First-principles data

La2Ag3Al (space group Cm); DFT (LDA); D(E) averaged from about 0.2 eV below to about 0.2 eV above E_F 0.786 states/eV per atom
Ti6O (space group No. 162), under uniaxial strain of -1% in the [11-20] direction; HISS; D(E) averaged from about 0.2 eV below to about 0.2 eV above E_F 0.437 states/eV per atom; E(ε) − E(0) 1.006 meV atom⁻¹; uniaxial stress σ (positive in tension) -2.292 GPa
Co2CdO3 (space group No. 156); r2SCAN+rVV10 (remark: not the ground state); D(E) averaged from about 0.2 eV below to about 0.2 eV above E_F 0.493 states/eV per atom; spin polarization P close to the Fermi level -93.30 %; maximum spin magnetic moment on a single atom 2.520 μ_B
Ir6NbTi (space group No. 123); r2SCAN+SOC; D(E) averaged from about 0.2 eV below to about 0.2 eV above E_F 0.494 states/eV per atom
W3TaN4 (space group Pm); HISS+SOC; D(E) averaged from about 0.2 eV below to about 0.2 eV above E_F 0.356 states/eV per atom
AlPtNiTi (space group No. 216), at 8 gigapascals; LDA (VWN); D(E) averaged from about 0.2 eV below to about 0.2 eV above E_F 0.834 states/eV per atom; average Fermi velocity 2.927 10⁵ m/s
Ta2VRh (space group P4/mmm); rVV10; D(E) averaged from about 0.2 eV below to about 0.2 eV above E_F 0.905 states/eV per atom; average Fermi velocity 3.255 10⁵ m/s
Si5C (space group P3m1); optPBE-vdW; D(E) averaged from about 0.2 eV below to about 0.2 eV above E_F 0.060 states/eV per atom